{"formula": "MgZnGa₄O₈", "sg": "F-43m, No. 216", "xc": "GFN1-xTB (tight binding)", "G_Hill [GPa]": 37.73, "Hill-averaged Young's modulus [GPa]": 100.1, "maximum zone-centre vibrational frequency of the computational cell [cm-1]": 522.6, "formation energy referenced to the Fd-3m phases of MgGa₂O₄ and ZnGa₂O₄ [meV/atom]": -6.128, "Hill-averaged Poisson ratio": 0.327, "polycrystalline longitudinal elastic wave velocity v_l [km s⁻¹]": 5.313}